single interstitial Sn atom in a-Zr41Si11N48, starting positions at the largest voids, after relaxation, mean over sites / DFT-r2SCAN (remark: a learned potential made the glass) / Bader charge of Sn at the saddle point of the lowest-barrier hop -0.43 e / QTAIM atomic volume of Sn at the saddle point of the hop with the smallest migration barrier 26.7 Å3 / local moment on the Sn atom at the top of the lowest migration barrier 0 Bohr magnetons / minimum Sn–neighbour separation at the saddle point of the most facile hop 2.48 angstrom